Calculated properties

Task: estimate the HSE06 hybrid DFT result for a regular Si-Si bond with added F near the interface of nitrided SiO2 on Si(001) (1.2 Å into the Si from interface 1) (remark: one site in one model; a metastable level; the defect moves or rebonds away from this site; this method missed its lab check).
Answer: ε(+1/0) − E_VBM, Si 0.88 eV and ε(0/-1) − E_VBM, Si 0.85 eV